At the transition-state theory on optB88-vdW//r2SCAN+rVV10 level, MoO2Cl2 adsorbed on a full inhibitor layer of butyl(dimethylamino)dimethylsilane (bound by SiMe2(nBu)(NMe2) + H* → SiC6H15* + C2H7N; 2.1 per nm²), less one molecule per cell, on amorphous SiO2 with 4.1×10¹⁴ OH/cm² (1.45 nm² cell) (remark: not checked against measurements; one patch of a glass that a learned potential made; the slab has a lower form; with estimated vibrations) shows a Arrhenius activation energy of molecular desorption (400 °C) of 0.60 eV, a log10 of the rate constant of molecular desorption in s⁻¹ (250 °C) of 10.6, a log10 of the rate constant of molecular desorption in s⁻¹ (400 °C) of 12.0 and a log10 of the rate constant of molecular desorption in s⁻¹ (550 °C) of 12.8.